When P_Si-V_Si in β-Si3N4 (charge -3) is calculated with r2SCAN, the net Bader charge of one nitrogen atom located 1.1 Å from the centre of the defect is -2.14 e, the net Bader charge of one nitrogen atom located 1.8 Å from the centre of the defect is -2.23 e, the N Bader charge (mean of 2 atoms, 2.1 Å from defect centre) is -2.23 e, the net Bader charge of one silicon atom located 2.7 Å from the centre of the defect is 3.10 e, the net Bader charge of one nitrogen atom located 3.0 Å from the centre of the defect is -2.23 e and the Si Bader charge (mean of 2 atoms, 3.0 Å from defect centre) is 3.08 e.